Task: estimate the HSE06 hybrid DFT result for Ru4PtAl5 (P4/mmm).
Answer: calculated energy gap 0.0 eV

Q: What does vdW-DF2 give for BaCdOPo (P6_3mc, no. 186)?
A: The calculated energy gap is 0.5 eV.

Q: What does HSE06 hybrid DFT give for Hf4RuAlC2 (P-6m2, no. 187)?
A: The calculated energy gap is 0.0 eV.

Task: estimate the HSE06 hybrid DFT result for Pb2GeSiO8 (C2/m).
Answer: calculated energy gap 1.6 eV